1. LuAlLa$_2$O$_6$ [Pm], uniaxially strained by +2% along [001]: DFT (PBEsol) energy relative to the unstrained cell 0.056 meV/atom, uniaxial stress, positive in tension 0.233 GPa
2. RuV$_{10}$ [C2/m]: DFT (PBEsol) (remark: without LO-TO splitting) highest zone-center phonon 291 cm⁻¹
3. Ge2H4O2SSe [Pc], at 1 GPa: HSE06+BSE binding energy of the lowest direct exciton 0.565 eV, refractive index at 589 nm with excitons 2.323
4. AlRu$_2$Y$_3$ [P4/mmm]: PET-OMat-S (machine-learned potential) lowest optical phonon at the zone centre (negative if imaginary) 69.88 cm⁻¹
5. ordered KTa$_{0.75}$Nb$_{0.25}$O$_3$ [Im$\bar{3}$m]: HSE12 calculated smallest direct gap 3.783 eV
6. Sc$_4$AsTeSe$_3$ [P1], P1 atomic arrangement: HISS (remark: doubtful: it includes the strain energy of another functional's geometry) energy relative to the Cm order -6.353 meV/atom
7. C6H3Cl2NO2 [P21/m]: DSH calculated smallest direct gap 5.122 eV
8. NaAlS2 [R-3m]: PBEsol+U electron effective mass 0.22 electron masses
9. LiSr2AuO4 [P4/mmm]: DFT (PBEsol) hole mass (harmonic mean over directions) 1.268 m_e
10. ordered Ge$_{0.8}$Sn$_{0.2}$S$_{0.2}$Te$_{0.4}$Se$_{0.4}$ [C2/m]: DFT (r2SCAN) volume 25.2 Å³ per atom
11. PbFeBa$_2$C$_6$ [P4/mmm]: DFT (PBEsol) magnetic moment 0.30 μB per atom
12. CdGeTeO$_6$ [P312]: HSE12s calculated smallest direct gap 4.761 eV